* reaction Ir(CH2CHCHCH2)(Cp)* → Ir(Cp)* + CH2CHCHCH2* on Ir(211) precovered with 7.7 NH per nm², surface cell area 1.82 nm²: rev-vdW-DF2 (remark: the barrier may be too high, as the path starts above the reactants' lowest state) Ir-C distance in the transition state (breaking bond) 2.51 Å, magnitude of the transition state's imaginary frequency (rigid slab) 99 cm-1, net Bader charge on the adsorbate in the transition state -0.03 e, zero-point correction to the forward barrier -0.02 eV